Calculated properties

Pb2NbO4 (I4/mmm)
functional: r²SCAN+rVV10
atomic volume: 15.0 Å^3/atom

rhombohedral LiInSe$_2$ (#166)
functional: TM
atomic volume: 21.0 Å^3/atom

monoclinic SnSiGe$_2$ (#6), under uniaxial strain of +2% in the [010] direction, other dimensions fixed
functional: PET-OMAD-S (machine-learned potential)
remark: without LO-TO splitting
ω$_{max}$(Γ): 363 cm⁻¹

ZrTaP (P-62m)
functional: HSE06 hybrid DFT
calculated E$_{gap}$: 0.00 eV

monoclinic PbC$_2$Si$_5$ (#8)
functional: r2SCAN meta-GGA
atomic volume: 16.1 Å^3/atom

orthorhombic Rb$_2$Au$_2$Se$_3$S (#38)
functional: DFT (PBEsol)
formation energy per atom: -0.58 eV per atom

monoclinic NiC$_2$N$_2$SeS (#8)
functional: r²SCAN+rVV10
softest optical mode frequency at q = 0 (negative if unstable): 114.9 cm⁻¹

tetragonal In$_3$Ga$_2$Al$_2$Sb$_7$ (#119)
functional: HISS
elastic modulus C$_{13}$: 39.79 GPa
elastic modulus C$_{33}$: 85.36 GPa
elastic modulus C$_{44}$: 40.30 GPa
Poisson's ratio ν$_H$ in the Hill approximation: 0.256
Vickers hardness predicted by an empirical model: 4.829 GPa
v$_L$ (polycrystal): 4.281 km/s